crystal	symmetry	theory	energy of formation [eV/atom]
NbMoRh6	P-6m2	r2SCAN meta-GGA	-0.42